DFT results

## triclinic FeSi4P4 (P1), temperature: 900, carriers: holes, doping: 19
DFT (r2SCAN) results
P-wave modulus (AMSET input): 254 GPa

## monoclinic GaBeCuSe3 (Cm)
strained cells' stresses (r2SCAN) results
P-wave modulus (AMSET input): 123 GPa

## orthorhombic MgCu2SiS4 (Pmn21)
strained cells' stresses (r2SCAN) results
P-wave modulus (AMSET input): 123 GPa

## monoclinic Ga2Cu2TeS3 (C2)
strained cells' stresses (r2SCAN) results
P-wave modulus (AMSET input): 122 GPa

## tetragonal HgMgSi2P4 (I-4)
strained cells' stresses (r2SCAN) results
P-wave modulus (AMSET input): 139 GPa

## LuSnSbO6 (P312)
strained cells' stresses (r2SCAN) results
P-wave modulus (AMSET input): 275 GPa

## tetragonal tristrontium aluminate (I4/mmm)
strained cells' stresses (r2SCAN) results
P-wave modulus (AMSET input): 235 GPa

## monoclinic In2Cu2SiS6 (Cc)
strained cells' stresses (r2SCAN) results
P-wave modulus (AMSET input): 85 GPa

## orthorhombic Ga3LaBaO7 (Cmm2)
strained cells' stresses (r2SCAN) results
P-wave modulus (AMSET input): 165 GPa

## chalcopyrite lithium gallium telluride
strained cells' stresses (r2SCAN+rVV10) results
P-wave modulus (AMSET input): 51 GPa

## rhombohedral YTlTe2 (R-3m)
strained cells' stresses (r2SCAN+rVV10) results
P-wave modulus (AMSET input): 65 GPa

## rhombohedral PtZnO3 (R-3)
strained cells' stresses (r2SCAN+rVV10) results
P-wave modulus (AMSET input): 250 GPa

## Li2TiSiO5 (P4/nmm)
strained cells' stresses (r2SCAN+U) results
P-wave modulus (AMSET input): 205 GPa

## ZnBeO2 (I-42d), temperature: 300, bands: hse06, carriers: electrons, doping: 19
strained cells' stresses (r2SCAN) results
P-wave modulus (AMSET input): 297 GPa

## tetragonal Ga2BiS4 (P4/nnc)
strained cells' stresses (r2SCAN+rVV10) results
P-wave modulus (AMSET input): 58 GPa

## tetragonal CdBeGe2P4 (I-4)
strained cells' stresses (r2SCAN+rVV10) results
P-wave modulus (AMSET input): 152 GPa